DFT results

formula & space group & case & functional & remark & result \\
\hline
Si$_{2}$S$_{3}$ & R$\bar{3}$ & - & DSH & - & theoretical VBM–CBM gap 1.17 eV \\
TbNiSb2 & P4/nmm & (100) surface, 4.3 Å film & PBEsol & - & workfunction 4.09 eV \\
CsKNaP (10$\bar{1}$0) & P$\bar{3}$m1 & 9.0 Å thick & r2SCAN & - & mean NN distance 3.055 angstrom; film thickness (nucleus to nucleus) 8.554 angstrom; minimum nearest-neighbour distance 2.667 angstrom \\
In4Ga2SbP5 & C2 & - & r2SCAN & - & electron band mass 0.07 m₀ \\
K$_{2}$Rh$_{2}$SeS$_{3}$ & Cm & - & PET-OMat-S (machine-learned potential) & - & Voigt–Reuss–Hill shear modulus 32.83 GPa; modulus of elasticity (Hill average) 83.09 GPa; highest zone-center phonon frequency of the computed cell 308.8 1/cm; formation energy referenced to the P$\bar{3}$m1 phases of KRhSe$_{2}$ and KRhS$_{2}$ 8.168 meV/atom; ν (Hill average) 0.266; v$_{L}$ (polycrystal) 4.803 km s⁻¹ \\
Pd3NiSe8 & C2/m & S substituting for Se (site 2 of 3), 1 in 24 & rVV10 & - & N(E) within ~0.4 eV of E$_{F}$ 0.451 states/eV per atom \\
Cr$_{2}$AlInSe$_{6}$ & Cm & - & vdW-DF-cx & doubtful: it includes the strain energy of another functional's geometry & ΔH$_{f}$ -0.56 eV atom⁻¹ \\
BaRh2GaAs & I4mm & Sn substituting for Ga, 1 in 5 & r2SCAN & - & substitution energy 0.47 eV \\
K$_{4}$CdBi$_{2}$ & R$\bar{3}$m & V$_{Bi}^{×}$ center, 28 atoms/cell & r2SCAN & - & theoretical largest gap near E$_{F}$ 1.007 eV; theoretical highest occupied to lowest unoccupied eigenvalue gap 0.000 eV \\
Mg$_{2}$VI$_{6}$ & P$\bar{3}$1m & Vac$_{I}^{×}$ center, 27 atoms/cell & r²SCAN+D3(BJ) & - & mean radial displacement of the defect's first coordination shell (positive outward) 0.022 angstrom; maximum host-atom displacement 0.126 angstrom \\
La2Rh2Bi & P4/mbm & (100) surface, 11.5 Å film & PBEsol & - & surface energy 1.09 J m⁻² \\
CsRbPdSe$_{2}$ (010) & Imm2 & 7.6 Å thick & HSE12 & - & theoretical VBM–CBM gap 2.36 eV \\
Sr$_{2}$HfPbO$_{6}$ (010) & P2$_{1}$/c & 11.8 Å thick & r2SCAN & - & conduction band minimum below the vacuum level 4.15 eV \\
Pd$_{2}$AsTe & P$\bar{6}$m2 & - & r2SCAN & - & a 3.979 angstrom; c-axis length 5.735 angstrom; density 8.771 g/cm^3; mean NN distance 2.687 angstrom; minimum nearest-neighbour distance 2.664 angstrom \\
Al$_{2}$Si$_{2}$O$_{7}$ & - & (010)-oriented film, roughly 12 angstroms thick, using the ordered phase's crystallographic axes, outermost aluminum atoms replaced by scandium & HSEsol & - & valence band maximum below the vacuum level 6.70 eV \\
sodium copper trifluoride & Pnma & - & HSE06 & - & theoretical VBM–CBM gap 4.16 eV \\